Simulation summary

Task: estimate the r²SCAN+rVV10 shifted to the HSE06 gap result for C24H14 [P21/c].
Answer: n_∞ 2.48, high-frequency dielectric constant ε_∞ 6.14, Δn(λ → ∞) 1.410, Δn(589 nm) 1.445, absorption threshold for vertical transitions at α = 1 μm⁻¹ 1.37 eV and computed blueshift of the absorption onset from the bandgap 0.08 eV

Q: What does r²SCAN+rVV10 give for La2SbN [Pnma]?
A: The effective mass of electrons along the crystallographic b axis is 0.16 mₑ, the electron effective mass m_e* along the a direction is 1.1 mₑ and the effective electron mass in the c direction is 6.2 mₑ.

Q: What does r2SCAN give for hexagonal strontium chromium nitride Sr3CrN3 [P63/m, No. 176]?
A: The imaginary part of the interband dielectric function at 0.5 eV is 2.6, the imaginary part of the interband dielectric function at 0.75 eV is 5.9, the imaginary part of the interband dielectric function at 1 eV is 4.2, the imaginary part of the interband dielectric function at 1.25 eV is 2.8, the imaginary part of the interband dielectric function at 1.5 eV is 2.0 and the imaginary part of the interband dielectric function at 2 eV is 3.5.

Task: estimate the r²SCAN+rVV10 result for rhombohedral potassium neptunium iodide K2NpI6 [R-3, No. 148].
Answer: formation enthalpy -1.40 eV per atom